DFT results

formula  space group  case  theory  remark  result
Se2S  C2  -  r²SCAN+D3(BJ)  doubtful: it relaxed to a cell whose proportions differ from the given one's by over 8%  lowest zone-centre optic mode frequency (negative when imaginary) 109.9 cm⁻¹
LiBrF6  R-3m  -  r²SCAN  doubtful: two programs disagree under PBEsol  electron effective mass m* 2.26 m_e
Ti₂Si₃C₅  I4̄m2  -  BEEF-vdW  -  calculated E_gap 0.41 eV
In₂GaAlAs₃P  Cm  -  r²SCAN  -  highest Gamma-point phonon wavenumber of the calculated cell 352.3 cm⁻¹; mixing energy relative to In₂GaAlAs₄ and In₂GaAlP₄ in the Cm structure 4.736 meV/atom
Zr2Co3Al  R-3m  -  PET-OMat-S (machine-learned potential)  without LO-TO splitting  ω_max(Γ) 433 cm⁻¹
MgRuO4  Pnc2  +1.6% biaxial strain in the (001) plane, other dimensions held  PBEsol  -  lowest zone-centre optic mode frequency (negative when imaginary) 158.7 cm⁻¹
Co₂PdPt₅  I4/mmm  under uniaxial strain of +2.4% in the [001] direction  HISS  -  calculated E_gap 0.00 eV
IrGe₂  Fm3̄m  -  HSE06  -  bulk elastic modulus 162 GPa